First-principles data

We ran r2SCAN+rVV10 on F6Hg3O2Ru (No. 164) and found that its mean Hg Bader volume is 21.4 Å3, its mean Ru Bader volume is 10.7 Å3, its mean O Bader volume is 15.1 Å3 and its mean F Bader volume is 14.9 Å3.

When CrO8P2V (No. 1) is calculated with r2SCAN+U, the elastic modulus c44 is 64.4 GPa, the elastic modulus c55 is 61.0 GPa, the elastic modulus c66 is 61.9 GPa, the elastic modulus c14 is -9.0 GPa, the elastic modulus c15 is -14.0 GPa and the elastic modulus c16 is -8.1 GPa.

When Al4AuPtSr2 (No. 38) is calculated with r2SCAN (remark: metallic, and in good metals electrons carry most of the heat), the ratio of bulk to shear moduli (K/G) is 1.58, the speed of longitudinal sound waves is 4.26 km/s, the transverse sound velocity is 2.50 km/s, the average sound velocity is 2.77 km/s, the Debye temperature T_D is 291 K and the amorphous limit of the lattice thermal conductivity is 0.64 W/mK.

We ran r2SCAN+U+rVV10 on Cl6CrRbSr (No. 163) and found that its calculated smallest direct band-gap energy E_g,dir is 3.12 eV.

We ran r2SCAN on TaNi9In2 (P4/mmm) and found that its magnitude of e²qQ/h at the In site is 10.4 MHz and its highest-frequency In NQR line is 1.73 MHz.

When AgAu2Ge (No. 123) is calculated with r2SCAN, the interband imaginary permittivity ε″ at 3 eV is 13 and the interband imaginary permittivity ε″ at 5 eV is 5.9.

We ran r2SCAN on CaCu5Ga2 (No. 71) and found that its Cu 3d orbital occupancy per atom is 9.8, its normalized first moment of the occupied Cu 3d projected density of states about E_F is -3.12 eV, its Ga 4s orbital occupancy per atom is 1.5, its normalized first moment of the occupied Ga 4s projected density of states about E_F is -6.50 eV, its Ga 4p orbital occupancy per atom is 2.8 and its normalized first moment of the occupied Ga 4p projected density of states about E_F is -2.84 eV.

When Hf3Ni2Zr (No. 63) is calculated with r2SCAN, the magnitude of e²qQ/h at the Ni site is 4.56 MHz and the highest-frequency Ni NQR line is 2.30 MHz.